First-principles data

| Crystal | Theory | Remark | Forward activation barrier from the adsorbed reactant [eV] |
|---|---|---|---|
| surface reaction cyclo[CH(SiCl)CHCHCHCH]* → (C5H5)* + SiCl* over the Co/Si-terminated (110) plane of CoSi2 | optB88-vdW//rev-vdW-DF2 | the same calculation in rev-vdW-DF2 missed its lab check | 0.75 |
| W(CH3)* → W* + CH3* on the W(110) surface | r²SCAN+rVV10//rev-vdW-DF2 | the same calculation in rev-vdW-DF2 missed its lab check | 0.36 |